First-principles data

Compound, Space group, Functional, Shortest distance from I to its first shell of neighbours [Å], Longest distance from I to its first shell of neighbours [Å]
monoclinic SO₆I₂, #15, PBE+D3(BJ), 1.996, 2.016
monoclinic PdCs₂I₂F₄, #12, DFT (PBE), 2.865, 2.998